{"formula": "4H-silicon carbide", "case": "boron-chlorine pair (BSi–ClC), 4H polytype, charge +1, spin 1/2, on the hexagonal site of C and the quasi-cubic site of Si, about C1 symmetry, nucleus: Cl with 3 Si at 2.20 to 2.48 Å and 1 B at 2.36 Å, part of the defect, 2.48 Å from the atom with the most spin", "xc": "DD-PBE0 on HSE06 geometries", "remark": "the sign means little, as η is near 1", "³⁵Cl nuclear quadrupole coupling constant e²qQ/h [MHz]": 18.7}